Calculations on the splitting of a free CFCl<sub>2</sub>I molecule into neutral CCl<sub>2</sub>I and F fragments with r2SCAN-D4//ωB97X-D3(BJ) (remark: not checked against measurements) yield a bond dissociation energy at 0 K of 4.27 eV.

Calculations on gaseous SMe (name: methanethiyl radical) with ωB97M-V//ωB97X-D3(BJ) (remark: not checked against measurements) yield a vertical ionization energy of 9.26 eV, a vertical electron affinity of 1.76 eV and an anion vertical detachment energy of 1.83 eV.

With harmonic transition-state theory on optB88-vdW//rev-vdW-DF2, we obtain for the reaction Si3H8* + Cl* → SiH3SiH2SiH2* + HCl* on Si-terminated C54-TiSi2(111) precovered with 10.3 Cl per nm² (slab cell with a surface area of 1.36 nm²) (remark: the same calculation in rev-vdW-DF2 missed its lab check on clean surfaces' barriers; the surface itself rearranges; the layer rearranges into a lower form than its reference; an adsorbed state may be short-lived; it may split as it lands; the layer has a lower arrangement that the search missed; the barrier may be too high, as the path starts above the reactants' lowest state; may include a further rebuilding of the surface) a log10 of the forward rate constant in s⁻¹ (200 °C, per site at unit coverages) of -19.7, a log10 of the forward rate constant in s⁻¹ (300 °C, per site at unit coverages) of -14.4 and a log10 of the forward rate constant in s⁻¹ (400 °C, per site at unit coverages) of -10.7.

With harmonic transition-state theory on rev-vdW-DF2, we obtain for the bond-breaking step that turns adsorbed AlH(CH<sub>3</sub>)F into adsorbed AlH(CH<sub>3</sub>) plus fluorine adatom on Al/Rh-terminated RhAl(110) (remark: this method missed its lab check on barriers; the saddle has no imaginary mode on a rigid slab) a log10 of the forward rate constant in s⁻¹ (200 °C) of 2.8, a log10 of the forward rate constant in s⁻¹ (300 °C) of 4.6, a log10 of the forward rate constant in s⁻¹ (400 °C) of 5.9 and a log10 of the reaction probability per collision from the gas (300 °C) of 0.0.

Calculations on Ru(CH<sub>2</sub>CCH<sub>2</sub>)/Ru(0001) with r2SCAN+rVV10//rev-vdW-DF2 (remark: the same calculation in rev-vdW-DF2 missed its lab check) yield a formation energy (against Ru(s), CH4(g) and H2(g)) of 3.72 eV.

Calculations on the gas-phase dissociative ionization e⁻ + GeOCl2 → GeCl2 + O⁺ + 2 e⁻ with ωB97M-V//ωB97X-D3(BJ) (remark: not checked against measurements) yield a thermochemical threshold energy at 0 K of 16.93 eV.

With HSE06 ΔSCF on r2SCAN geometries, we obtain for an O atom (neighbours Zn at 1.93 Å (which has 4 O), Zn at 2.04 Å (4 O), Zn at 2.09 Å (5 O), In at 2.13 Å (5 O); 2.58 Å from the defect) at an O vacancy holding one H (charge +1; as H on metal; the missing O was bonded to 2 In, 1 Ga and 1 Zn; nearest metals Ga at 2.0 Å, In at 2.3 Å, Zn at 2.3 Å, In at 2.4 Å and Zn at 3.3 Å) in InGaZnO<sub>4</sub> in the amorphous state (remark: not checked against measurements; a learned potential made the glass; without the cell's charged background, about 0.2 eV higher per unit of positive charge) a core-level O 1s binding-energy shift (relative to its element's mean in the defect-free film) of 0.38 eV.

Calculations on an isolated pair of neutral Al and Pd atoms (lowest electronic state found, relative to the separate atoms) with scalar-relativistic LDA (remark: not checked against measurements) yield an interaction energy (1.8 Å apart) of -2.212 eV and an interaction energy (2 Å apart) of -3.562 eV.

Calculations on Si on Hf's site in monoclinic HfO2 (P21/c) (charge -1, spin 1/2, about C1 symmetry, nucleus: Hf with 7 O at 2.03 to 2.24 Å, 3.46 Å from the atom with the most spin) with HSE06 hybrid DFT (remark: the isotropic part lacks core polarization) yield an isotropic ¹⁷⁷Hf hyperfine coupling a of 15.3 MHz and an axial ¹⁷⁷Hf hyperfine coupling b (A∥ = a + 2b) of 0.95 MHz.

With DFT (PBEsol), we obtain for Sb_Si at the CoSi<sub>2</sub>(111)/β-Si<sub>3</sub>N<sub>4</sub>(0001) coincidence interface (Si-terminated CoSi<sub>2</sub>) (solute coverage 1 atom per 0.49 nm², 4:1 coincidence cell, 0° rotation, Si<sub>3</sub>N<sub>4</sub> strained -1.2% and -1.2%) (remark: not checked against measurements; an idealized interface, with no sites tried inside the Si3N4) a segregation energy from a substitutional site in bulk CoSi2 (negative if bound) (most stable site) of -0.22 eV.

Calculations on the P–Sr pair (neutral atoms, isolated) (lowest-energy electronic solution found, head-on encounter, energy as E<sub>CM</sub>) with scalar-relativistic Hartree-Fock (remark: not checked against measurements) yield a distance of closest approach (at 1 eV) of 2.296 Å, a distance of closest approach (at 3 eV) of 2.057 Å, a distance of closest approach (at 10 eV) of 1.685 Å, a distance of closest approach (at 30 eV) of 1.362 Å, a distance of closest approach (at 100 eV) of 1.056 Å and a distance of closest approach (at 300 eV) of 0.771 Å.

With RPBE on rescaled rev-vdW-DF2 geometries, we obtain for Ta substituting for one Mo atom at a depth of 1.4 Å in Mo(100) (remark: the same calculation in rev-vdW-DF2 missed its lab check on pure metals) a substitution energy (Ta taken from solid Ta, Mo returned to solid Mo) of -0.29 eV and a segregation energy (from the like site 4.6 Å deep, negative if this site is favored) of 0.03 eV.

Calculations on the etch step (*O)3Si(OH) + HF(g) → (*O)3SiF + H2O(g) (HF replacing OH) on amorphous SiO2 with 1.4 free OH per nm² (at the Si that starts bonded to O at 1.62, O at 1.64, O at 1.64 and O at 1.66 Å, whose 1.62 Å bond breaks, 1.45 nm² cell) with RPBE//r2SCAN+rVV10 (remark: not checked against measurements; one patch of a glass that a learned potential made; one site of one small amorphous model; the surface is metastable, as it has a lower form) yield an adsorption energy before reaction (negative if bound) of -0.06 eV.

Calculations on F-doped amorphous Ga-Zn-O (one F_O, Ga:Zn = 1:5) (replacing O that was bonded to Zn at 1.89, 1.94, 1.96 and 2.19 Å, Fermi energy at the conduction band edge, with respect to ½F<sub>2</sub> and ½O<sub>2</sub>) with HSE06 hybrid DFT (remark: a learned potential made the glass; not checked against measurements; one site in one model) yield a formation energy (charge +1) of -0.77 eV.

Calculations on In2O3 (Ia-3) with Sn on 1.56% of the In sites (4.8×10²⁰ cm⁻³) (periodic array of neutral dopants, site beside 6 O, at the undoped r2SCAN lattice, site symmetry -3, no spin-orbit coupling) with TASK on r2SCAN geometries (remark: not checked against measurements; another form is close in energy, and other methods may prefer it) yield a Fermi level above the conduction band edge of 0.757 eV.

Calculations on an O vacancy with added 2 F near the interface of amorphous Al2O3 on amorphous InGaZn4O7 (0.2 Å into the amorphous Al2O3 from interface 1) with r2SCAN meta-GGA (remark: one site in one model; not checked against measurements) yield a binding energy (positive if bound) relative to 2 free F atoms (charge 0 before and after) of 9.90 eV.